DFT results

| crystal | symmetry | system | method | remark | electron effective mass [m_0] |
|---|---|---|---|---|---|
| La2 O6 Pb1 Zr1 | R32 | - | MGGAC | - | 1.60 |
| alpha-CF$_4$ | - | pressure: 2 GPa | GLLB-SC | - | 0.75 |
| Al4 C1 Cl6 O1 | R3m | pressure: 1 GPa | rVV10 | doubtful | 1.54 |
| CS2 | P42/mnm | at 2 GPa | DFT-HSE06 | - | 0.80 |
| Hg2 Mg3 S4 Se1 | I-4m2 | - | DFT-PBEsol | - | 0.16 |
| Ga6Al2Se5S3 | P3m1 | - | rev-vdW-DF2 | - | 0.64 |
| ordered PbS$_{0.2}$Se$_{0.8}$ | C2/m | - | MS0 | doubtful | 0.14 |
| C6H2Br2N2O | P212121 | at 3 GPa | HSE06+D3(BJ) | - | 2.87 |
| Rb4CdAs2 | R-3m | on the lattice of K4CdAs2 | DFT-HSE06 | - | 0.26 |
| Hg1 Mg2 Mn1 Te4 | P3m1 | - | DFT-PBEsol | not the ground state | 0.07 |
| C$_{10}$H$_{12}$As$_2$ | P-1 | - | r2SCAN+D3(BJ) | doubtful: two programs disagree under rVV10 | 3.29 |
| C$_{20}$H$_8$N$_2$S$_4$ | P2$_1$ | pressure: 3 GPa | optPBE-vdW | - | 7.57 |
| Ba1 Fe1 Lu1 O6 Sr1 | F-43m | - | TM | - | 0.73 |
| Cd1 Hg2 S5 Zn2 | R3m | pressure: 2 GPa | DFT-HSE06 | - | 0.14 |
| O6 Pb1 Sn2 Zr1 | P4mm | - | SCAN | - | 0.36 |
| C12 O12 Ru4 S4 | I-43m | pressure: 3 GPa | TASK | - | 3.50 |
| Hf2 S10 Sn1 Ti2 | C2/m | +1.6% biaxial strain parallel to (100) | rev-vdW-DF2 | - | 0.69 |
| S | Cmme | - | optB88-vdW | - | 0.19 |
| Au2 Ba2 Lu1 Sc1 Te6 | C2/m | - | HISS+SOC | - | 0.68 |
| O1 Tl2 | R-3m | -0.75% axial strain in the [11-20] direction | DFT (LDA) | doubtful: the gap is so narrow that the bands may be inverted | 0.10 |
| Ir1 Li1 Sn1 Ti1 | F-43m | - | DFT-r2SCAN | - | 0.89 |
| C$_{34}$H$_{20}$F$_4$O$_2$ | P-1 | pressure: 4.5 GPa | HISS | doubtful | 2.13 |
| alpha-tetrathiafulvalene (C$_6$H$_4$S$_4$) | - | - | rVV10 | doubtful | 1.46 |
| InBiTa2O8 | I-4 | on the lattice of InBiV2O8 | GAM | - | 0.89 |